DFT results

Q: What does r²SCAN give for Al at the Mo(110)/β-Si$_3$N$_4$(0001) coincidence interface (interfacial solute density of one atom per 1.05 nm², 15:2 surface cells in coincidence at 19.5°, Si$_3$N$_4$ side strained by 3.6% and 1.5%) (remark: this method missed its lab check; an idealized interface, with no sites tried inside the Si3N4; the fracture surfaces are metastable; may not be fully relaxed)?
A: The Δ(2γ_int) per solute atom in the Rice-Wang model, solute on the Mo fracture surface (negative = embrittling) is -0.52 eV and the Δ(2γ_int), solute on the Mo fracture surface is -0.08 J/m2.

Q: What does PBEsol give for N at the coincidence interface of Mo(110) with N-terminated TiN(111) (interfacial solute density of one atom per 0.98 nm², 14:13 surface cells in coincidence at 0.8°, TiN side strained by 0.2% and -2.7%) (remark: the same calculation in r2SCAN missed its lab check; an idealized interface, with no sites tried inside the TiN; the fracture surfaces are metastable)?
A: The effect of solute on work of separation, per solute atom, Rice-Wang (positive = cohesion-enhancing, negative = embrittling), TiN-side fracture surface carrying the solute is 1.21 eV.

Task: estimate the PBEsol result for S solute at the (10$\bar{1}$2)[1$\bar{2}$10] symmetrical tilt grain boundary in hcp Ru (0.69 nm² per solute atom) (remark: only its sign in r2SCAN was checked against measurements).
Answer: change in ideal work of separation per segregant atom, Rice-Wang thermodynamic model, segregant remaining at its as-fractured site (negative if embrittling) -0.86 eV

Q: What does RPBE give for Au segregated at the Σ5 (310)[001] symmetric tilt grain boundary in fcc Cu (0.81 nm² per solute atom) (remark: only its sign in r2SCAN was checked against measurements)?
A: The change in ideal work of separation per segregant atom, Rice-Wang thermodynamic model, segregant remaining at its as-fractured site (negative if embrittling) is 0.04 eV.

Q: What does RPBE give for Ag solute at the Σ9(114)[1$\bar{1}$0] STGB in bcc Mo (0.84 nm² per solute atom) (remark: only its sign in r2SCAN was checked against measurements)?
A: The Rice-Wang strengthening energy per solute atom (positive = strengthening, negative = embrittling), solute in its most stable site on either fracture surface is -1.32 eV.

Q: What does r2SCAN+rVV10 give for Mg impurity at the coincidence-matched Cu(111)/bilayer-graphene heterointerface (1 solute per 0.66 nm², 12:13 surface-cell coincidence, twist 16.1°, graphene strain -1.5% and -1.5%) (remark: the same calculation in r2SCAN missed its lab check; an idealized interface, with no sites tried inside the graphene)?
A: The Δ(2γ_int) per solute atom in the Rice-Wang model, solute on the Cu fracture surface (negative = embrittling) is -0.15 eV and the Δ(2γ_int), solute on the Cu fracture surface is -0.04 J/m2.

Q: What does PBEsol give for interstitial C at the metastable form of the Σ5 (310)[001] symmetric tilt grain boundary in θ-CuAl2 (0.91 nm² per solute atom) (remark: not checked against measurements; a lower structure may exist)?
A: The change in ideal work of separation per segregant atom, Rice-Wang thermodynamic model, segregant remaining at its as-fractured site (negative if embrittling) is -0.06 eV.

Q: What does PBEsol give for Ti-segregated Ru(0001)/TiN(001) coincidence interface (interfacial solute density of one atom per 1.01 nm², 16:11 surface cells in coincidence at 4.3°, TiN side strained by 3.1% and -0.2%) (remark: the same calculation in r2SCAN missed its lab check; an idealized interface, with no sites tried inside the TiN)?
A: The effect of solute on work of separation, per solute atom, Rice-Wang (positive = cohesion-enhancing, negative = embrittling), TiN-side fracture surface carrying the solute is 3.72 eV.